Calculated properties

With r²SCAN, we obtain for an O atom (bonded to 1 In and 2 Zn; 3.08 Å from the defect) at an O vacancy holding one H (charge -1; as H on metal; the missing O was bonded to 1 In, 2 Ga and 1 Zn; nearest metals Ga at 1.8 Å, In at 2.5 Å, Ga at 2.5 Å, Zn at 2.7 Å and Zn at 2.9 Å) in underdense amorphous InGaZnO4 of density 5.53 g/cm³ (remark: such values missed their lab check; a learned potential made the glass; it may ionize in a larger cell; metals trap two of the electrons, and in HSE06 such forms are almost never as stable as charge +1; includes a lasting rearrangement of the glass) an electric quadrupole coupling constant C_Q of the O-17 nucleus of 5.53 MHz and an EFG asymmetry parameter η of 0.18.
Calculations on HCHO adsorbed on Mo(111) with optB88-vdW//rev-vdW-DF2 (remark: the same calculation in rev-vdW-DF2 missed its lab check on binding energies) yield an adsorption free energy in the harmonic approximation at 200 °C and 10 Pa of -0.92 eV, an adsorption free energy in the harmonic approximation at 300 °C and 10 Pa of -0.67 eV and an adsorption free energy in the harmonic approximation at 400 °C and 10 Pa of -0.41 eV.
With r²SCAN+rVV10, we obtain for a short-circuited Pt(001)/BaTiO3(001)/Pt(001) capacitor with a tetragonal P4mm film (17 cation planes thick, ending in TiO2, at -3% biaxial strain, fcc Pt strained to fit the film, abrupt single-domain model, planes counted from the interface that the polarization points away from) (remark: not checked against measurements) a layer-averaged cation Bader charge (cation layer 7) of 2.27 e, a layer-averaged cation Bader charge (cation layer 8) of 1.56 e, a layer-averaged cation Bader charge (cation layer 9) of 2.27 e, a layer-averaged cation Bader charge (cation layer 10) of 1.56 e, a layer-averaged cation Bader charge (cation layer 11) of 2.27 e and a layer-averaged cation Bader charge (cation layer 12) of 1.56 e.
With DFT-LDA, we obtain for the antipolar Pbca phase of ZrO2 with 3.12% cation-site Y and 1.56% anion-site F substitution (zero stress, one Zr31YO63F special quasirandom structure (SQS)) (remark: not checked against measurements) a relative energy (polar Pca2_1 phase = 0) of -12.0 meV per formula unit.
With transition-state theory on rev-vdW-DF2//r²SCAN+rVV10, we obtain for the reaction O-H* + Zr(NMe2)4 → O-Zr(NMe2)3* + HNMe2 (Zr(NMe2)4 = tetrakis(dimethylamido)zirconium) at a full inhibitor layer of (dimethylamino)trimethylsilane (bound by SiMe3(NMe2) + H* → SiC3H9* + C2H7N; 2.8 per nm²), less one molecule per cell, on amorphous SiO2 with 4.1×10¹⁴ OH/cm² (in-plane cell area 1.45 nm², pressure of the gas 10 Pa) (remark: not checked against measurements; from a constrained structure, not a true saddle; one patch of a glass that a learned potential made; the slab has a lower form; with estimated vibrations) a kB T² d ln k/dT for the reaction from the adsorbed state at 250 °C of 0.37 eV, a log k (base 10, k in s⁻¹) for the surface reaction from the adsorbed state at 250 °C of 6.3, a log10 of the reverse rate constant in s⁻¹ at 250 °C of 1.8 and a log10 of the reaction probability at 250 °C of -7.2.
Calculations on LiTaO3 (R3c) (LiNbO3-type, uniaxial tension along [10-10], other stress components relaxed) with r²SCAN yield a bond distance r_Li–O (bond with the largest elongation, ε_tensile = 9.5%) of 2.397 Å and a bond distance r_Li–O (bond with the largest elongation, ε_tensile = 10%) of 2.463 Å.
Calculations on c-CeO2(110) (fluorite, Fm-3m, free-standing slab, 9 cation layers) (clean surface) with r²SCAN+rVV10 (remark: not checked against measurements) yield a surface stress component parallel to the 5.43 Å lattice vector (positive = tensile) of -0.58 N/m, a τ⊥ (surface stress normal to the 5.43 Å cell edge, tension positive) of 3.56 N/m and a magnitude of the shear component of the surface stress along the 5.43 Å axis of 0.01 N/m.
Calculations on an intermediate of the gas-phase ligand exchange WOCl4 + AlH(CH3)2 → WH(O)Cl3 + Al(CH3)2Cl (singlet, with both the old and the new bonds) with ωB97M-V//ωB97X-D3(BJ) (ωB97X-V for some structures) (remark: not checked against measurements) yield an enthalpy at 298 K with respect to the infinitely separated reactants of -100.5 kJ/mol.
With harmonic transition-state theory on rev-vdW-DF2, we obtain for the reaction Al(CH2CHCH2)(CH3)* → Al(CH2CHCH2)* + CH3* on Al/Ni-terminated NiAl(110) (remark: this method missed its lab check on barriers) a log10 of the forward rate constant in s⁻¹ at 200 °C of 5.6, a log10 of the forward rate constant in s⁻¹ at 300 °C of 6.9, a log10 of the forward rate constant in s⁻¹ at 400 °C of 7.7 and a log10(k_rev/s⁻¹) at 300 °C, per site at unit coverages of 11.5.
Calculations on the gas-phase reaction AlH(CH3)2 → Al(CH3) + CH4 with RPBE//PBE0-D3(BJ) (remark: the same calculation in ωB97M-V missed its lab check on main-group barriers) yield a ΔH‡(298 K), single step of 270.5 kJ/mol.
Calculations on Ca6Cu2Sn7 (C2/m) (structure optimized with r2SCAN, axes chosen so that a > c > b) with LAK yield a vF (Fermi-surface average) of 7.61 ×10⁵ m/s.
With LAK on r²SCAN geometries, we obtain for an H atom (neighbours In at 1.87 Å (which has 5 O), In at 2.14 Å (4 O); nearest O at 2.56 and 2.77 Å) at an O vacancy holding one H (charge 0; as H on metal; the missing O was bonded to 3 In; nearest metals In at 2.1 Å, In at 2.1 Å, In at 3.1 Å, In at 3.7 Å and Ga at 3.7 Å) in amorphous In-Ga-Zn oxide (In:Ga:Zn = 10:1:1) (remark: a learned potential made the glass; it may ionize in a larger cell; this form is never the stable one in HSE06) a spin-up minus spin-down s-electron count in the atomic PAW sphere of 0.003 electrons.
With r²SCAN, we obtain for an O atom (bonded to 3 Ga; 2.67 Å from the defect) at an O vacancy holding two H (charge +2; as one H on metal and a hydroxyl; the missing O was bonded to 3 Ga; nearest metals Ga at 1.8 Å, Ga at 1.8 Å, Ga at 2.6 Å, Ga at 3.1 Å and Ga at 3.5 Å) in non-crystalline Ga2O3 (remark: not checked against measurements; a learned potential made the glass; without the cell's charged background, about 0.2 eV higher per unit of positive charge; with the core hole its sign may differ) an initial-state O 1s core-level binding energy shift relative to the O average in the defect-free film of 0.72 eV and an initial-state contribution to the O 1s binding energy shift, referenced to the same atom with no defect present of 0.42 eV.
With r²SCAN, we obtain for ZrO2 in the polar orthorhombic (Pca2₁) phase with anion-site N (3.12%) and compensating vacancies on 1.56% of the O sites (monodomain (111) film under 0% biaxial epitaxial strain, Zr32O61N2 cell, long axis along 1, polarization (relative to fluorite) along 3) (remark: not checked against measurements) an elastic stiffness coefficient c44 (Voigt notation) of 81 GPa, an elastic stiffness coefficient c55 (Voigt notation) of 79 GPa and an elastic stiffness coefficient c66 (Voigt notation) of 111 GPa.
Calculations on the reaction CH3C(CH)CHC(CH2)CH3* → CH3C(C)CHC(CH2)CH3* + H* on Ru(0001) with rev-vdW-DF2 yield a C-H separation at the saddle point for the dissociating bond of 1.56 Å, a magnitude of the imaginary frequency at the transition state in the rigid-slab approximation of 783 1/cm, a total net Bader charge of the adsorbed species in the TS geometry of -0.78 e and a ΔZPE‡ (forward) of -0.10 eV.
With ωB97M-V//ωB97X-D3(BJ), we obtain for gaseous TiClBr (name: bromochlorotitanium) (remark: not checked against measurements; a ground state's spin is unsure; the ion may have a lower form) an EA (adiabatic) of 1.32 eV and a vertical photodetachment energy of the anion of 1.50 eV.
Calculations on carbon displaced off-center from the tantalum lattice site in Ta (Im-3m) with r²SCAN + defect scattering theory yield a specific residual resistivity (dilute limit) of 8.78 μΩ cm per at.%.
Calculations on dissociation of adsorbed SiClI2 into SiClI* and I* on Si-terminated NiSi2(111) with r²SCAN+rVV10//rev-vdW-DF2 (remark: the same calculation in rev-vdW-DF2 missed its lab check) yield an energy barrier for the surface reaction from the adsorbed initial state of 0.68 eV.
With harmonic transition-state theory on optB88-vdW//rev-vdW-DF2, we obtain for Me-amd* + SiCl3* formation from SiCl3N(C(CH3)(NCH3))(CH3)* on (111)-oriented, Ni/Si-terminated NiSi (Me-amd: N,N'-dimethylacetamidinate) (remark: the same calculation in rev-vdW-DF2 missed its lab check on barriers; a lower, chelated state may have been missed; only an estimate, as no saddle converged) a log10 of the forward rate constant in s⁻¹ at 200 °C of 5.9, a log10 of the forward rate constant in s⁻¹ at 300 °C of 7.2 and a log10 of the forward rate constant in s⁻¹ at 400 °C of 8.2.
Calculations on the reaction of MoCl4 with N2H4 to form Mo(NH2NH)Cl3 and HCl in the gas phase with transition-state theory with Eckart tunneling on CCSD(T)//ωB97X-D3(BJ) (remark: the same calculation in ωB97M-V missed its lab check on rates; overstated, as the saddle lies below the reactants; its basis overbinds saddles with such heavy atoms, so the barrier is probably too low) yield a log₁₀ of the rate coefficient in cm³ molecule⁻¹ s⁻¹ at 100 °C in the high-pressure limit of -10.6, a log₁₀ of the rate coefficient in cm³ molecule⁻¹ s⁻¹ at 200 °C in the high-pressure limit of -11.3, a log₁₀ of the rate coefficient in cm³ molecule⁻¹ s⁻¹ at 300 °C in the high-pressure limit of -11.7 and a log₁₀ of the rate coefficient in cm³ molecule⁻¹ s⁻¹ at 400 °C in the high-pressure limit of -11.9.
Calculations on an Al_Zr center in m-ZrO2 (total spin moment of 2 μB in the +1 charge state and 1 μB in the 0 charge state) with r²SCAN (remark: the same atoms are lower as another defect; the host also self-traps holes; such energies were too low in their lab check) yield a vertical optical transition energy for hole ionization at q = +1 of 0.77 eV.
With scalar-relativistic r²SCAN, we obtain for the H–Ar pair (neutral atoms, isolated) (screened-to-unscreened ratio of the internuclear potential, for the lowest state found) (remark: not checked against measurements) an interatomic screening function at 0.25 Å separation of 0.303, an interatomic screening function at 0.3 Å separation of 0.260, an interatomic screening function at 0.35 Å separation of 0.223, an interatomic screening function at 0.4 Å separation of 0.190, an interatomic screening function at 0.45 Å separation of 0.160 and an interatomic screening function at 0.5 Å separation of 0.134.
With GGA-PBEsol, we obtain for Nb on Ti's site next to a vacancy of Ti in rock-salt TiN (Fm-3m) (in the lowest form on its migration path) (remark: not checked against measurements) a relaxation volume ΔV_rel of -0.5 Å^3.
With r²SCAN+rVV10, we obtain for one Kr atom in non-crystalline silicon oxycarbide containing 9 atom % C but no H (simulation cell Si42C10O64) (lowest-energy interstitial site of one cell, centre 3.48 Å from the nearest pristine host atom, shortest contact with the host Kr···O 3.49 Å) (remark: not checked against measurements; the glass is a bond-switching model) a dissolution energy (referenced to the free gas, negative if favorable) of -0.36 eV and an E_sol(with ZPE) − E_sol(without ZPE) of 0.01 eV.